Calculated properties

Crystal & Symmetry & System & Theory & Remark & Result & measured \\
\hline
Ga₅Al₃P₅As₃ & P1, triclinic & Si_Al (next to 1 As, 1 Ga and 2 P), 1 in 6 & GGA-PBEsol & - & computed widest DOS gap near the Fermi level E_F 0.341 eV; computed electronic gap between occupied and empty levels 0.000 eV & - \\
Ga₂Al₃As₅ & C2, monoclinic & - & HSE06 & - & computed widest DOS gap near the Fermi level E_F 2.079 eV; computed electronic gap between occupied and empty levels 2.079 eV & - \\
kesterite-type CZTS & - & - & evGW0@r2SCAN & - & computed widest DOS gap near the Fermi level E_F 0.608 eV; computed electronic gap between occupied and empty levels 0.608 eV & - \\
Cd₇ZnS₈ & Amm2, orthorhombic & Se_S (site 1 of 6), 1 in 16 & HSE06 & - & computed widest DOS gap near the Fermi level E_F 2.121 eV; computed electronic gap between occupied and empty levels 2.121 eV & - \\
MgVO₃ & Cmcm, orthorhombic & Se_O (2-fold site), 1 in 18 & HSE06 & - & computed widest DOS gap near the Fermi level E_F 3.246 eV; computed electronic gap between occupied and empty levels 3.246 eV; total magnetic moment per cell 6 μ_B; maximum atom-resolved spin moment 0.951 μ_B & - \\
In₃Al₃B₂N₈ & Cmm2, orthorhombic & Cd_In (site 2 of 2), 1 in 6 & HSE06 & - & computed widest DOS gap near the Fermi level E_F 1.663 eV; computed electronic gap between occupied and empty levels 0.000 eV & - \\
Rb₂ThSnS₄ & P2/m, monoclinic & neutral V_S (next to 2 Sn and 1 Th), 32-atom cell & HISS & doubtful & computed widest DOS gap near the Fermi level E_F 1.046 eV & - \\
inverse spinel nickel manganite & Imma, orthorhombic & neutral V_Ni, 28-atom cell & HSE06 & - & computed widest DOS gap near the Fermi level E_F 1.082 eV; computed electronic gap between occupied and empty levels 1.082 eV; total magnetic moment per cell 0.000 μ_B; maximum atom-resolved spin moment 4.413 μ_B & - \\
YScAl2N4 & P2/m & - & GGA-PBEsol & - & computed widest DOS gap near the Fermi level E_F 0.544 eV; computed electronic gap between occupied and empty levels 0.544 eV & - \\
CoGeTe & Pbca, orthorhombic & - & HSE06 & - & computed widest DOS gap near the Fermi level E_F 0.823 eV; computed electronic gap between occupied and empty levels 0.823 eV & band gap 0.6 eV (orthorhombic, approximate) \\
InGa₂Al₃P₆ & P3m1, trigonal & neutral Al_In, 48-atom cell & OFR2 & - & computed widest DOS gap near the Fermi level E_F 1.512 eV; computed electronic gap between occupied and empty levels 1.512 eV & - \\
BaSb₂B₂O₇ & R32, rhombohedral & Ge_Sb, 1 in 8 & r2SCAN+D3(BJ) & - & computed widest DOS gap near the Fermi level E_F 1.531 eV; computed electronic gap between occupied and empty levels 1.243 eV & - \\
In₅GaP₅Sb & Pmm2, orthorhombic & - & HSE06 & - & computed widest DOS gap near the Fermi level E_F 0.771 eV; computed electronic gap between occupied and empty levels 0.771 eV & - \\
HfSnS₃Se & P3m1, trigonal & Sb_S (site 4 of 6), 1 in 18 & optB88-vdW & doubtful: the moment doesn't fit the electron count, so bands are partly filled on this k-mesh & computed widest DOS gap near the Fermi level E_F 0.268 eV; computed electronic gap between occupied and empty levels 0.000 eV & - \\
SrRuOsO6 & P312 & - & evGW0@r2SCAN & doubtful: the run may have ended in a false, metastable or unconverged electronic or spin state & computed widest DOS gap near the Fermi level E_F 0.364 eV; computed electronic gap between occupied and empty levels 0.364 eV & - \\
tetragonal Al$_{2}$BP$_{2}$As & I$\bar{4}$m2, tetragonal & Zn-for-B substitution, on 1 of 5 sublattice sites & GGA-PBEsol & - & computed widest DOS gap near the Fermi level E_F 1.122 eV; computed electronic gap between occupied and empty levels 0.000 eV & - \\
Al₂B₄N₅As & R3, rhombohedral & Cd_Al (site 2 of 2), 1 in 8 & optPBE-vdW & - & computed widest DOS gap near the Fermi level E_F 2.882 eV; computed electronic gap between occupied and empty levels 0.134 eV & - \\
Mg2Mo3O8 & P63mc & Zn substituting for Mo, 1 in 6 & HISS & doubtful: a label or description may not fit the structure that was computed & computed widest DOS gap near the Fermi level E_F 2.221 eV; computed electronic gap between occupied and empty levels 2.221 eV & - \\
zinc-blende AlAs & F-43m & Bi substituting for As, 6.25% Bi & HSE06 & - & computed widest DOS gap near the Fermi level E_F 1.772 eV; computed electronic gap between occupied and empty levels 1.772 eV & undoped AlAs (cubic, F-43m): band gap 2.16 eV (indirect) \\
BeAs₂ & P2₁/c, monoclinic & neutral Asᵢ, 48-atom cell & GW (G0W0@r2SCAN) & - & computed widest DOS gap near the Fermi level E_F 0.843 eV; computed electronic gap between occupied and empty levels 0.843 eV & - \\
orthorhombic perovskite BTO & - & neutral V_Ba, 30-atom cell & GGA-PBEsol & doubtful: the moment doesn't fit the electron count, so bands are partly filled on this k-mesh & computed widest DOS gap near the Fermi level E_F 2.201 eV; computed electronic gap between occupied and empty levels 0.000 eV & BaTiO3 (P4mm): band gap 3.2 eV (undoped) \\
Mn2GeBr6 & C2/m & - & HSE06 & - & computed widest DOS gap near the Fermi level E_F 3.717 eV; computed electronic gap between occupied and empty levels 3.717 eV; maximum atom-resolved spin moment 4.563 μ_B & - \\
ZrTi₂SnS₈ & P3m1, trigonal & - & rVV10 & - & computed widest DOS gap near the Fermi level E_F 0.358 eV; computed electronic gap between occupied and empty levels 0.358 eV & - \\
Zn₃S₂Se & P3m1, trigonal & Bi_Se, 1 in 4 & r2SCAN+rVV10 & doubtful: the moment doesn't fit the electron count, so bands are partly filled on this k-mesh & computed widest DOS gap near the Fermi level E_F 0.422 eV; computed electronic gap between occupied and empty levels 0.000 eV & - \\
MgCdZn₂Te₄ & Amm2, orthorhombic & In_Zn, 1 in 8 & HSE06 & - & computed widest DOS gap near the Fermi level E_F 1.524 eV; computed electronic gap between occupied and empty levels 0.000 eV & - \\
Fr₂NiCl₆ & Fm3̄m, cubic & neutral Cuᵢ, 36-atom cell & r²SCAN & doubtful & computed widest DOS gap near the Fermi level E_F 0.580 eV; computed electronic gap between occupied and empty levels 0.580 eV & - \\
magnesium orthovanadate & Cmce, orthorhombic & P_O (site 1 of 3), 1 in 16 & HSE12 & doubtful: the run may have ended in a false, metastable or unconverged electronic or spin state & computed widest DOS gap near the Fermi level E_F 1.581 eV; maximum atom-resolved spin moment 0.449 μ_B & undoped Mg3V2O8 (Cmce): optical gap 3.85 eV (fundamental absorption boundary, optical absorption) \\
Cs₂MoCl₄I₂ & I4/mmm, tetragonal & neutral V_Cs, 36-atom cell & r2SCAN+rVV10 & - & computed widest DOS gap near the Fermi level E_F 0.567 eV; computed electronic gap between occupied and empty levels 0.000 eV & - \\
hexagonal perovskite barium nickelate & - & Mo_Ni, 1 in 6 & HSE06 & - & computed widest DOS gap near the Fermi level E_F 2.740 eV; computed electronic gap between occupied and empty levels 2.740 eV; total magnetic moment per cell 2 μ_B; maximum atom-resolved spin moment 0.840 μ_B & - \\
Zr2Sn3S5Se5 & P3m1 & - & DD-RSH-CAM & - & computed widest DOS gap near the Fermi level E_F 1.253 eV; computed electronic gap between occupied and empty levels 1.253 eV & - \\
Na₃AuO₂ & P4₂/mnm, tetragonal & Cd_Au, 1 in 8 & r2SCANh & - & computed widest DOS gap near the Fermi level E_F 1.294 eV; computed electronic gap between occupied and empty levels 1.175 eV; total magnetic moment per cell 1 μ_B; maximum atom-resolved spin moment 0.128 μ_B & - \\
SrLa₂O₄ & Fd3̄m, cubic & S_O, 1 in 16 & PBEsol+D3 & - & computed widest DOS gap near the Fermi level E_F 3.298 eV; computed electronic gap between occupied and empty levels 3.298 eV & - \\